Computed values

monoclinic hafnium(IV) oxide, Ta–Zr complex (Ta_Hf–Zr_Hf), charge 0, spin 1/2, about C1 symmetry, nucleus: Hf with 7 O at 2.04 to 2.25 Å, 3.42 Å from the atom with the most spin; r2SCAN on HSE06 geometries (remark: hardly checked against measurements for such a metal; the isotropic part lacks core polarization); ¹⁷⁷Hf isotropic hyperfine parameter a_iso: 23.2 MHz; ¹⁷⁷Hf anisotropic hyperfine parameter b (A∥ = a + 2b): -0.42 MHz